1. tetragonal VW3Cr4 (P4/mmm, #123), (110) surface plane, 6.3 Å film: r2SCAN mean distance to the nearest neighbour 2.517 Å, distance between the film's outermost nuclei 4.210 Å, shortest distance between two atoms 2.471 Å
2. CaMg14Zr (P4/mmm), neutral Zr-on-Mg antisite (site 1 of 5), 32-atom cell: r2SCAN density of states within about 0.4 eV of the Fermi level 0.582 states/eV per atom
3. rhombohedral HfZrCS (R3m, #160), Zr_{Hf}^0 defect, 28-atom cell: HISS+SOC (remark: doubtful) density of states within about 0.4 eV of the Fermi level 0.125 states/eV per atom
4. hexagonal Zr3N2S (P63/mmc, #194), N_{i}^0 defect, 48-atom cell: r2SCAN density of states within about 0.4 eV of the Fermi level 0.322 states/eV per atom